Calculated properties

Rb4IrO6 (R-3c) / DFT-r2SCAN / saturation magnetization 0.055 T / DOS spin polarization at E_F 99 %
K2PuSbTe4 (P2/m) / r2SCAN+rVV10 / saturation magnetization 0.20 T
EuRh2Ge2 (I4/mmm) / DFT-r2SCAN / saturation magnetization 0.89 T / DOS spin polarization at E_F 43 %
Tl2Co3AcF12 (R-3) / r2SCAN+U / saturation magnetization 0.42 T / DOS spin polarization at E_F -100 %
BaLa2CuO5 (I4cm) / r2SCAN+U / saturation magnetization 0.084 T; vs experiment: BaLa2CuO5 (La 422-phase, tetragonal P4/mbm): saturation moment per atom = 0.95 μB (per Cu atom)
Na2CeSnI8 (P2/m) / r2SCAN+rVV10 / saturation magnetization 0.019 T / DOS spin polarization at E_F 58 %
Rb2PuO2F4 (C2/m) / r2SCAN+U / saturation magnetization 0.15 T
SrNpHfO6 (P-31c) / r2SCAN+U / saturation magnetization 0.083 T
Ti2VAl (Fm-3m) / DFT-r2SCAN / saturation magnetization 0.32 T / DOS spin polarization at E_F -30 %
La6AuSi2 (Immm) / DFT-r2SCAN / saturation magnetization 0.017 T / DOS spin polarization at E_F -7 %
Mn2Ni9Ga (P4/mmm) / DFT-r2SCAN / saturation magnetization 1.04 T / DOS spin polarization at E_F -24 %
MnAuInTe3 (Pnma) / r2SCAN+rVV10 / saturation magnetization 0.30 T / DOS spin polarization at E_F 8 %
NaPuMo2O8 (I-4) / DFT-r2SCAN / saturation magnetization 0.37 T
La5Sn2Ge2 (Cmce) / DFT-r2SCAN / saturation magnetization 0.038 T / DOS spin polarization at E_F -23 %
Y2AgC (R-3m) / DFT-r2SCAN / saturation magnetization 0.10 T / DOS spin polarization at E_F 60 %
TlMnFe2Br8 (Cm) / r2SCAN+U+rVV10 / saturation magnetization 0.13 T
Cs2TlRuCl6 (Fm-3m) / r2SCAN+rVV10 / saturation magnetization 0.039 T
KPb2OsO6 (P2_1/c) / DFT-r2SCAN / saturation magnetization 0.075 T / DOS spin polarization at E_F 100 %
BiNpO4 (P4/mmm) / DFT-r2SCAN / saturation magnetization 0.29 T
CoNi5Pd2 (Immm) / DFT-r2SCAN / saturation magnetization 0.75 T / DOS spin polarization at E_F -67 %
Ra4CoRe2O12 (R-3m) / r2SCAN+U / saturation magnetization 0.13 T
Yb2CuGe4O12 (P-1) / DFT-r2SCAN / saturation magnetization 0.048 T
Na2U2PuSe6 (C2/m) / r2SCAN+rVV10 / saturation magnetization 0.37 T
Hf2CrAl (P4/mmm) / DFT-r2SCAN / saturation magnetization 0.12 T / DOS spin polarization at E_F -72 %
Mn2Pt9Zn (P4/mmm) / DFT-r2SCAN / saturation magnetization 0.59 T / DOS spin polarization at E_F 15 %
rock-salt AmTe / r2SCAN+rVV10 / saturation magnetization 1.23 T / DOS spin polarization at E_F 82 %
EuMoON2 (P1) / DFT-r2SCAN / saturation magnetization 1.26 T / DOS spin polarization at E_F 87 %
V3CrFe2 (P4/mmm) / DFT-r2SCAN / saturation magnetization 0.22 T / DOS spin polarization at E_F 2 %
PuZrF6 (Fm-3m) / DFT-r2SCAN / saturation magnetization 0.40 T / DOS spin polarization at E_F 100 %
Ba3CrSb2O9 (P-3m1) / r2SCAN+U / saturation magnetization 0.20 T / DOS spin polarization at E_F 28 %
CaMn3O6 (Cmc2_1) / r2SCAN+U / saturation magnetization 1.12 T / DOS spin polarization at E_F 100 %
Li3Cr2PuSe6 (C2/m) / DFT-r2SCAN / saturation magnetization 0.53 T